First-principles data

Compound	Symmetry	Theory	Result
F8GeK2Rb	P2/m	r2SCAN	electron density of states mass 21 m_e; effective density of conduction states at 300 K 2.3e+21 per cm³; distance to the next conduction band of its spin 4.40 eV; hole density of states mass 24 m_e; effective density of valence states at 300 K 2.9e+21 per cm³; distance to the next valence band of its spin 0.05 eV
Cr2O12P3Te	Cc	r2SCAN+U	volume 12.7 Å³/atom